Simulation summary

Rh3Sr2Sb (P6_3/mmc, #194) by r²SCAN -> Bader partial charge averaged over Sr sites 1.27 e, Bader partial charge averaged over Rh sites -0.81 e, Bader partial charge averaged over Sb sites -0.11 e
PdBaGe2 (Pmmn, #59) by r²SCAN -> Bader partial charge averaged over Ba sites 1.23 e, Bader partial charge averaged over Pd sites -0.70 e, Bader partial charge averaged over Ge sites -0.27 e
Pt4Pd2Mg2B (I4/mmm, #139) by r²SCAN -> Bader partial charge averaged over Mg sites 1.65 e, Bader partial charge averaged over Pd sites -0.36 e, Bader partial charge averaged over Pt sites -0.76 e, Bader partial charge averaged over B sites 0.48 e
Tl2Rb3Br9 (P-3m1, #164) by r2SCAN+rVV10 -> Bader partial charge averaged over Rb sites 0.88 e, Bader partial charge averaged over Tl sites 1.12 e, Bader partial charge averaged over Br sites -0.54 e
NaKGe2Cl6 (C2/c, #15) by r2SCAN+rVV10 -> Bader partial charge averaged over K sites 0.86 e, Bader partial charge averaged over Na sites 0.90 e, Bader partial charge averaged over Ge sites 1.11 e, Bader partial charge averaged over Cl sites -0.67 e
Sr2IrAuC (P4/mmm) by r²SCAN -> Bader partial charge averaged over Sr sites 1.44 e, Bader partial charge averaged over Ir sites -0.57 e, Bader partial charge averaged over Au sites -1.07 e, Bader partial charge averaged over C sites -1.23 e
C4H4CdN4O6 (P2_1/c, #14) by r2SCAN+rVV10 -> Bader partial charge averaged over Cd sites 1.38 e, Bader partial charge averaged over C sites 0.57 e, Bader partial charge averaged over O sites -0.56 e, Bader partial charge averaged over N sites -0.21 e, Bader partial charge averaged over H sites 0.14 e
ordered In0.875Ga0.125 (Fm-3m, #225) by r²SCAN -> Bader partial charge averaged over In sites 0.02 e, Bader partial charge averaged over Ga sites -0.13 e
zinc-blende GaBi (F-43m) by r2SCAN+rVV10 -> Bader partial charge averaged over Ga sites 0.27 e, Bader partial charge averaged over Bi sites -0.27 e
ordered Cs0.5K1.5Te (Pmc2_1, #26) by r2SCAN+rVV10 -> Bader partial charge averaged over Cs sites 0.72 e, Bader partial charge averaged over K sites 0.77 e, Bader partial charge averaged over Te sites -1.52 e
Ru5CoHf2B2 (P4/mbm, #127) by r²SCAN -> Bader partial charge averaged over Hf sites 1.74 e, Bader partial charge averaged over Co sites 0.17 e, Bader partial charge averaged over Ru sites -0.58 e, Bader partial charge averaged over B sites -0.38 e
hexagonal Sb2Te (P-3m1) by r2SCAN+rVV10 -> Bader partial charge averaged over Sb sites 0.20 e, Bader partial charge averaged over Te sites -0.40 e
Rh2CoCr (Pmmm, #47) by r²SCAN -> Bader partial charge averaged over Cr sites 0.90 e, Bader partial charge averaged over Co sites 0.33 e, Bader partial charge averaged over Rh sites -0.62 e
Al7Ag5Ca (Imm2, #44) by r²SCAN -> Bader partial charge averaged over Ca sites 1.36 e, Bader partial charge averaged over Ag sites -1.16 e, Bader partial charge averaged over Al sites 0.64 e
Bi4Pd6Ca (P-6m2, #187) by r²SCAN -> Bader partial charge averaged over Ca sites 1.42 e, Bader partial charge averaged over Pd sites -0.36 e, Bader partial charge averaged over Bi sites 0.19 e
VTlK2O4 (Pmmn, #59) by r²SCAN -> Bader partial charge averaged over K sites 0.85 e, Bader partial charge averaged over Tl sites 0.73 e, Bader partial charge averaged over V sites 2.21 e, Bader partial charge averaged over O sites -1.16 e